Simulation summary

compound; system; theory; remark; ⁶⁷Zn quadrupolar coupling constant C_Q [MHz]
amorphous InGaZnO4 of low density (4.75 g/cm³); Zn atom (bonded to 4 O at 1.90 to 2.07 Å), defect-free, quenched sample 6; LAK on r2SCAN geometries; "such values missed their lab check; a learned potential made the glass"; 23.4